DFT results

Calculations on monoclinic AuAsTe4 (space group C2/m, #12) (-1.5% [100] uniaxial strain) with MACE-MPA-0 (machine-learned potential) (remark: without LO-TO splitting) yield a highest zone-center phonon of 146 cm⁻¹.
With PBEsol, we obtain for hexagonal KInO2 (space group P63/mmc, #194) (remark: without LO-TO splitting) a highest zone-center phonon of 495 cm⁻¹.
With r²SCAN, we obtain for tetragonal Ba2SrRuO6 (space group I4/m, #87) (remark: not the ground state; without LO-TO splitting) a highest zone-center phonon of 737 cm⁻¹.
With PBEsol, we obtain for monoclinic LaNbSe4 (space group P2/c, #13) (remark: without LO-TO splitting) a highest zone-center phonon of 276 cm⁻¹.
Calculations on rhombohedral Ti3S3Se2Te (space group R3, #146) (+2.4% [0001] uniaxial strain) with rVV10 (remark: without LO-TO splitting) yield a highest zone-center phonon of 340 cm⁻¹.
Calculations on monoclinic Ba2SrPbSe4 (space group P2/m, #10) ((001) in-plane biaxial strain of +2.25%, no out-of-plane cell relaxation) with PBEsol (remark: without LO-TO splitting) yield a highest zone-center phonon of 134 cm⁻¹.
With r²SCAN, we obtain for rhombohedral ZrCoSi2 (space group R-3m, #166) (remark: without LO-TO splitting) a highest zone-center phonon of 407 cm⁻¹.
With PBEsol, we obtain for CdGa4P4Se (space group R3m) (remark: without LO-TO splitting) a highest zone-center phonon of 367 cm⁻¹.
Calculations on tetragonal Mg4RhCu (space group I422, #97) (sheared by +6.75% between the [110] and [001] axes) with r²SCAN (remark: without LO-TO splitting) yield a highest zone-center phonon of 305 cm⁻¹.
Calculations on rhombohedral Al2B5N6P (space group R3m, #160) with r²SCAN (remark: without LO-TO splitting) yield a highest zone-center phonon of 1201 cm⁻¹.
Calculations on rhombohedral ordered LaTe0.5S0.5 (space group R3m, #160) with PBEsol (remark: without LO-TO splitting) yield a highest zone-center phonon of 273 cm⁻¹.
Calculations on orthorhombic LuAt3 (space group Cmcm, #63) (with the lattice vectors of LaAt3) with PET-MAD-S 1.6+D3(BJ) (machine-learned potential) (remark: without LO-TO splitting) yield a highest zone-center phonon of 102 cm⁻¹.
With PBEsol, we obtain for monoclinic PtAu3 (space group C2/m, #12) (under biaxial strain of +2.4% in the (001) plane) (remark: without LO-TO splitting) a highest zone-center phonon of 161 cm⁻¹.
With r²SCAN, we obtain for Sc2Si2O7 (space group P21/c) (on the lattice of Y2Si2O7) (remark: without LO-TO splitting) a highest zone-center phonon of 1120 cm⁻¹.
With SevenNet-0 (machine-learned potential), we obtain for tetragonal TiPt8 (space group I4/mmm, #139) (remark: without LO-TO splitting) a highest zone-center phonon of 154 cm⁻¹.
Calculations on Cd3Zn3S2Se4 (space group P3m1) with r²SCAN (remark: without LO-TO splitting) yield a highest zone-center phonon of 320 cm⁻¹.
Calculations on tetragonal SrPdAl3 (space group I4mm, #107) with HISS (remark: without LO-TO splitting) yield a highest zone-center phonon of 289 cm⁻¹.
Calculations on tetragonal LaMo2Si2C (space group P4/mmm, #123) with PBEsol (remark: without LO-TO splitting) yield a highest zone-center phonon of 549 cm⁻¹.
With r²SCAN, we obtain for rhombohedral Sc2MgO4 (space group R3m, #160) (remark: without LO-TO splitting) a highest zone-center phonon of 664 cm⁻¹.
Calculations on tetragonal Y3PdAg2 (space group P4/mmm, #123) with PET-MAD-S 1.6 (machine-learned potential) (remark: without LO-TO splitting) yield a highest zone-center phonon of 158 cm⁻¹.
Calculations on tetragonal Ti2Ag (space group I4/mmm, #139) (-1% [001] uniaxial strain) with r²SCAN (remark: without LO-TO splitting) yield a highest zone-center phonon of 298 cm⁻¹.
With PBEsol, we obtain for cubic MgHfPt2 (space group Fm-3m, #225) (remark: without LO-TO splitting) a highest zone-center phonon of 276 cm⁻¹.
With PET-OMat-S (machine-learned potential), we obtain for orthorhombic SrCaNb2B8 (space group Immm, #71) (remark: without LO-TO splitting) a highest zone-center phonon of 757 cm⁻¹.
With PET-OMAD-S (machine-learned potential), we obtain for tetragonal CaRuZn2 (space group P4/mmm, #123) (remark: without LO-TO splitting) a highest zone-center phonon of 240 cm⁻¹.